DFT results

According to RPBE on rescaled rev-vdW-DF2 geometries, Zr in place of one Ru atom 2.1 Å below the Al/Ru-terminated RuAl(110) surface (remark: the same calculation in rev-vdW-DF2 missed its lab check on pure metals) has a ΔE_sub (Zr from Zr(s), Ru to Ru(s)) of -0.52 eV and a solute segregation energy (zero at the corresponding site 4.2 Å deep, negative where this site is more stable) of -0.84 eV.

According to HSE06 on r2SCAN+rVV10 geometries, Y/W co-doped tetragonal Hf0.5Zr0.5O2 (P42/nmc) with 12.5% Y and 6.25% W on the cation sites (stress-free, one quasi-random Hf13Zr13Y4W2O64 cell) (remark: not checked against measurements; the tetragonal cell is distorted, and is tetragonal only on average) has a highest occupied state relative to that of the ferroelectric Pca2_1 phase (anion alignment) of -0.14 eV and an E_CBM − E_CBM(polar Pca21 phase), aligned at the anions of 0.49 eV.

At the r2SCAN+rVV10//rev-vdW-DF2 level, solid Mo(iPr-amd)(C3H7N)Cl3 (C3H7N has SMILES CC(C)[N-2]) (molecular crystal, space group P21/c, 8 formula units per primitive cell, hypothetical packing copied from the W analogue, an ordered model of a disordered crystal) (remark: the same calculation in rev-vdW-DF2 missed its lab check on differences between like compounds) shows an electronic energy change on sublimation (no vibrational terms) of 135.6 kJ mol⁻¹ and a ΔH_sub(298 K) estimated as ΔE_static − 2RT of 130.6 kJ mol⁻¹.

According to DD-PBE0 on HSE06 geometries, a substitutional strontium impurity at the hafnium site adjacent to a substitutional strontium impurity at the hafnium site in ordered Hf0.5Zr0.5O2 [Pc] (polar orthorhombic phase, Hf and Zr in alternate (001) planes, charge -1, spin 1/2, about C1 symmetry, nucleus: Hf with 7 O at 2.04 to 2.28 Å, 3.11 Å from the atom with the most spin) (remark: this charge is never the stable one) has an integrated spin magnetization in the atom's Voronoi volume of -0.004 electrons.

At the HSE06 level, a nitrogen vacancy defect adjacent to a substitutional silicon impurity at the boron site in c-BN (charge 0, spin 1, about C3v symmetry, nucleus: B with 3 N at 1.54 to 1.56 Å and 1 Si at 2.18 Å, 2.18 Å from the atom with the most spin, mean of 3 alike) (remark: in a test radical the isotropic part was over 25% off the all-electron value) shows an isotropic ¹¹B hyperfine coupling constant of 81.7 MHz and a dipolar hyperfine coupling T of ¹¹B (A∥ = a_iso + 2T) of 13.4 MHz.

At the r2SCAN+rVV10 level, an adsorbed Al monomer on Ru(0001) stretched biaxially by 3% shows a dTS(ad–Ru), shortest, lowest-barrier hop of 2.39 Å, a perpendicular height at the transition state for the most favourable hop, referenced to the clean surface's highest atom of 1.83 Å, a Bader charge at the saddle point for the most favorable hop of 1.07 e and an adatom spin moment magnitude (Hirshfeld) at the lowest-barrier hopping saddle point of 0.00 μ_B.

At the r2SCAN+rVV10 on rev-vdW-DF2 geometries level, an ordered monolayer of the carboxylic acid C3H6O2 (R-COOH → RCOO* + H*, R = ethyl, H* on a surface anion) on bare rutile SnO2(110) (2.33 molecules per nm², 1 per cell) (remark: this kind of calculation missed its lab check; sensitive to the slab's thickness; such changes were mostly too negative) shows a work function shift ΔΦ on coating (vacuum-level step, excluding band bending) of -2.24 eV.

According to rev-vdW-DF2//r2SCAN+rVV10, the ligand transfer O* + Hacnac → O-H* + acnac* (acnac = 4-iminopent-2-en-2-olate), which hands acnac to a top Al atom (originally bonded to 3 O) on bare amorphous Al2O3 surface (1.11 nm² cell) (remark: not checked against measurements; one patch of a glass that a learned potential made) has an adsorption energy before reaction (negative if bound) of -1.95 eV, a reaction energy ΔEr from the isolated reactants to the product of -2.23 eV and an energy change of reaction from isolated reactants to product, with the surface in its lowest-energy structure found of -2.38 eV.

According to r2SCAN on r2SCAN+rVV10 geometries, a free-standing (101) film of 8 cation layers cut from monoclinic (P21/c) ZrO2 (with 3 H2O taken up on each face per 42 Å² cell) (remark: not checked against measurements; sensitive to the arrangement of H) has an absolute value of the vacuum-level discontinuity across the film of 0.01 eV.

At the PBEsol level, diffusion of the pair of substitutional Ti and a vacancy on Ni sites along the Σ5 (310)[001] symmetric tilt grain boundary in CsCl-type NiAl (remark: not checked against measurements; a lower path may exist) shows a migration energy along [001] of 1.90 eV.

At the HSE06 level, Cu on La's site in hexagonal La2O3 [P-3m1] (charge +2, spin 1, about C1 symmetry, nucleus: La with 7 O at 2.33 to 2.78 Å, 2.78 Å from the atom with the most spin, mean of 2 alike) (remark: a lower, rearranged state exists; the isotropic part lacks core polarization) shows a lanthanum-139 principal hyperfine constant closest to zero of -5.46 MHz, a principal ¹³⁹La hyperfine coupling of second-largest magnitude of -5.81 MHz and a ¹³⁹La A-tensor principal component (largest in magnitude) of -7.39 MHz.

According to r2SCAN, an O atom (bonded to 2 Ga and 2 Zn at 1.90 to 2.09 Å) in amorphous gallium zinc oxide with an atomic Ga:Zn ratio of 1:2 (defect-free, quenched sample 4) (remark: such values missed their lab check; a learned potential made the glass) has a nuclear quadrupole coupling constant C_Q of ¹⁷O of 2.50 MHz and an EFG asymmetry parameter η of 0.54.